PBEsol (partly with r2SCAN force constants) + T-matrix run on 3C-silicon carbide, K_Si, charge +1, 2 unpaired electrons (remark: not checked against measurements; the defect's scattering is probably a little low; a charged defect's resonance can depend on the cell's size; leaves out scattering by the defect's spin or reorientation) finished: lowest phonon resonance frequency (sharp or broad resonance) in the scattering phase shifts = 3.2 THz
PBEsol (partly with r2SCAN force constants) + T-matrix run on diamond-cubic germanium [Fd-3m, no. 227], H_Ge, charge -3, H relaxed off the site, like an interstitial beside a vacancy (remark: not checked against measurements; rough, as its electronic state depends on the k-points; the host's gap nearly or wholly closes in this functional; rough, as an atom is too loosely held to be harmonic; sensitive to a small gap between the defect's levels) finished: lowest phonon resonance frequency (sharp or broad resonance) in the scattering phase shifts = 1.1 THz
HSE06 (partly with r2SCAN force constants) + T-matrix run on α-alumina, Rh_Al, neutral (remark: not checked against measurements) finished: lowest phonon resonance frequency (sharp or broad resonance) in the scattering phase shifts = 8.9 THz
HSE06 (partly with r2SCAN force constants) + T-matrix run on monoclinic zirconia, Fe_i, charge +3, 3 unpaired electrons (remark: not checked against measurements; the defect's scattering is probably a little low; a charged defect's resonance can depend on the cell's size; leaves out scattering by the defect's spin or reorientation; the host's anharmonic force constants fit less well than usual) finished: lowest phonon resonance frequency (sharp or broad resonance) in the scattering phase shifts = 3.2 THz
r2SCAN + T-matrix run on ZB gallium arsenide, Cu_i, charge +1 (remark: not checked against measurements; the defect's scattering is probably a little low; a charged defect's resonance can depend on the cell's size; rough, as an atom is too loosely held to be harmonic) finished: lowest phonon resonance frequency (sharp or broad resonance) in the scattering phase shifts = 1.0 THz
PBEsol (partly with r2SCAN force constants) + T-matrix run on cubic diamond (carbon), N_C, neutral, 1 unpaired electron (remark: not checked against measurements; leaves out scattering by the defect's spin or reorientation; from a small supercell, whose images affect the defect strongly) finished: lowest phonon resonance frequency (sharp or broad resonance) in the scattering phase shifts = 25 THz
r2SCAN + T-matrix run on cubic boron nitride, Fe_B, neutral, 5 unpaired electrons (remark: not checked against measurements; leaves out scattering by the defect's spin or reorientation) finished: lowest phonon resonance frequency (sharp or broad resonance) in the scattering phase shifts = 7.4 THz
HSE06 (partly with r2SCAN force constants) + T-matrix run on diamond cubic silicon [Fd-3m, no. 227], Ti_Si, neutral (remark: not checked against measurements; from a small supercell, whose images affect the defect strongly) finished: lowest phonon resonance frequency (sharp or broad resonance) in the scattering phase shifts = 2.8 THz